Computed values

According to optB88-vdW//rev-vdW-DF2, Al(C2H5)* → Al* + C2H5* on the Al/Co-terminated CoAl(110) surface (remark: this method puts whole depositions too far uphill) has a reaction energy (each species adsorbed separately) of 0.69 eV.
According to r2SCAN with HSE06 band edges, Ga on Hf's site in HfZrO4 in P21 (an ordered alloy, with the pure elements as reservoirs) (remark: not checked against measurements) has a formation energy with Fermi level in mid gap of 6.20 eV and a most stable charge with Fermi level in mid gap of -1 e.